Formula  Symmetry  Method  Result
PRhS  No. 29  r²SCAN  effective mass of the electron polaron 0.58 m0
epsilon-O<sub>5</sub>PV  No. 9  r²SCAN  effective mass of the electron polaron 6.5 m0
cubic O<sub>7</sub>P<sub>2</sub>Ti  No. 205  r²SCAN  effective mass of the electron polaron 4.6 m0
Cu<sub>3</sub>P<sub>11</sub>  No. 8  r²SCAN  effective mass of the electron polaron 0.56 m0
Ge3Sb4O12  I-43d  r²SCAN  effective mass of the electron polaron 3.9 m0; h⁺ polaron eff. mass 12 m0
Ta2O5  Cm  r²SCAN  effective mass of the electron polaron 10 m0; h⁺ polaron eff. mass 8.8 m0
MgO<sub>6</sub>Ta<sub>2</sub>  No. 31  r²SCAN  effective mass of the electron polaron 1.6 m0
tetragonal O<sub>3</sub>PbTe  -  r²SCAN  effective mass of the electron polaron 1.5 m0
AlPS<sub>2</sub>Se<sub>2</sub>  No. 16  r²SCAN+rVV10 and r²SCAN  effective mass of the electron polaron 1.6 m0; h⁺ polaron eff. mass 1.9 m0
pyrite-type O<sub>2</sub>Zn  -  r²SCAN  effective mass of the electron polaron 4.9 m0
O<sub>8</sub>Sn<sub>3</sub>Ti  No. 71  r²SCAN  effective mass of the electron polaron 2.6 m0
MgSc2HfS6  R3  r²SCAN  effective mass of the electron polaron 1.9 m0; h⁺ polaron eff. mass 0.89 m0